First-principles data

[rev-vdW-DF2] amorphous SiO2 with 4.1 OH/nm², band of the Si-O stretch of OH bonded to Si (mixed with the motion of the slab's own bonds; the higher in wavenumber of 2 such; one mode per cell) at the reacting site before the step O-H* + Si(nPr)Cl3 → O-Si(nPr)Cl2* + HCl, in-plane cell area of 1.5 nm² (remark: such values missed their lab check in r2SCAN+rVV10; one small patch, and a learned potential made the glass): harmonic normal-mode frequency = 933 1/cm